Computed values

- (C2H10N2)(Br2)Br2 [C2/c]: HSE06+D3 net spin moment 0.0 Bohr magnetons per atom